Computed values

DFT-r2SCAN run on Cs2VSe3 (space group Cmcm) finished: bulk modulus B = 23 GPa
r²SCAN+rVV10 run on GaGe2SbTe6 (space group P-31c, #163) finished: bulk modulus B = 28 GPa